DFT results

r2SCAN gives Fe2TiS4 (No. 164) (remark: the magnetic order is undecided) a net magnetic moment μ of 0.00 μB per atom. r2SCAN predicts that Ba2(AsO4)F (No. 12) has a net magnetic moment μ of 0.00 μB per atom. r²SCAN+U predicts that MgVO2 (Pmmn) has a net magnetic moment μ of 0.00 μB per atom. r²SCAN+U gives CaTi2O4 (Cmcm) a net magnetic moment μ of 0.00 μB per atom.